Computed values

cesium copper selenide (Cs3Cu8Se6) in C2/m, #12 / r2SCAN+rVV10 / magnetization M: 0.00 Bohr magnetons per atom
CsMgScTeSe2 in Cmcm / r2SCAN+rVV10 / magnetization M: 0.00 Bohr magnetons per atom
ordered Mg0.25Zn0.75Te in I-42m, #121 / r2SCAN+rVV10 / magnetization M: 0.00 Bohr magnetons per atom
TlBiF6 in R-3 / PBE / magnetization M: 0.00 Bohr magnetons per atom
zirconium iron germanide (ZrFe2Ge2) in I4/mmm, #139 / r2SCAN (remark: the magnetic order is undecided) / magnetization M: 0.00 Bohr magnetons per atom
tantalum tungsten carbide (Ta3WC4) in I4/mmm, #139 / r2SCAN / magnetization M: 0.00 Bohr magnetons per atom
lithium holmium sulfide (LiHoS2) in R-3m, #166 / PBE (remark: 4f moments left out) / magnetization M: 0.00 Bohr magnetons per atom
GdHSe in P-6m2, #187 / PBE / magnetization M: 0.00 Bohr magnetons per atom